fcc Ir(100) slab with one F adsorbate atom per surface supercell (118 Å² surface cell) was studied in r2SCAN + Boltzmann transport (remark: this method missed its lab check), where its 1 − p, with p the Fuchs specularity parameter (0 for specular reflection) equals 0.383, its slope of film resistivity versus inverse thickness per surface, thick-film limit equals 2.84 μΩ cm nm, its defect cross-section for diffuse scattering equals 13.7 Å² and its Δ(ρt) relative to the clean surface, per defect per nm² equals 1.02 μΩ cm nm.
fcc Cu(110) roughened by a two-layer-high mound of about one monolayer of its own atoms (108 Å² surface cell) was studied in PBEsol + Boltzmann transport (remark: the same calculation in r2SCAN missed its lab check), where its 1 − p, with p the Fuchs specularity parameter (0 for specular reflection) equals 0.508, its thickness-normalized surface resistivity contribution, Δρ·t per surface, thick film, current-direction average equals 6.65 μΩ cm nm, its surface-scattering contribution to the resistivity–thickness product per surface, thick-film limit, current along [1-10] equals 4.66 μΩ cm nm and its surface-scattering contribution to the resistivity–thickness product per surface, thick-film limit, current along [001] equals 8.64 μΩ cm nm.
Within r2SCAN + Boltzmann transport, Si-adsorbed NiAl(100) (CsCl prototype, Al-terminated, one adsorbate atom per supercell) (131 Å² surface cell) (remark: this method missed its lab check on pure metals) is found to have a 1 − p, with p the Fuchs specularity parameter (0 for specular reflection) of 0.216, a slope of film resistivity versus inverse thickness per surface, thick-film limit of 2.45 μΩ cm nm, a defect cross-section for diffuse scattering of 25.3 Å² and a Δ(ρt) relative to the clean surface, per defect per nm² of 2.88 μΩ cm nm.
fcc Rh(100) with an O coverage of 7.8 atoms/nm², randomly deposited and annealed (mean of 2 samples, 116 Å² surface cell) was studied in LAK + Boltzmann transport (remark: the same calculation in r2SCAN missed its lab check), where its 1 − p, with p the Fuchs specularity parameter (0 for specular reflection) equals 0.950 and its slope of film resistivity versus inverse thickness per surface, thick-film limit equals 6.27 μΩ cm nm.
Within LAK + Boltzmann transport, bcc Mo(100) roughened by a half-monolayer strip of its own atoms between two straight steps (steps about 12.6 Å apart, 79 Å² surface cell) (remark: the same calculation in r2SCAN missed its lab check; the bare face reconstructs in a wider cell) is found to have a 1 − p, with p the Fuchs specularity parameter (0 for specular reflection) of 0.791, a thickness-normalized surface resistivity contribution, Δρ·t per surface, thick film, current-direction average of 10.64 μΩ cm nm, a (ρ − ρ_bulk)·t per surface of a thick film (current along [001], ∥ steps) of 10.35 μΩ cm nm and a thick-film resistivity increase times thickness per surface for current along [010], perpendicular to the steps of 10.93 μΩ cm nm.